DFT results

crystal  system  theory  remark  ionization energy of the surface with the higher vacuum level [eV]  ionisation energy on the lower-vacuum-level side [eV]  higher-vacuum-level-side electron affinity [eV]  EA (lower-vacuum-level face) [eV]  theoretical band gap (counting any surface states) [eV]
m-ZrO2 (100) slab in vacuum (P21/c, 6 cation layers)  4 H2O adsorbed on each surface per 28 Å² cell  HSE06 on r2SCAN+rVV10 geometries  not checked against measurements; some molecules are loosely bound and turn easily; sensitive to the arrangement of H; the k-mesh can miss a band edge  8.53  8.44  3.20  3.11  5.3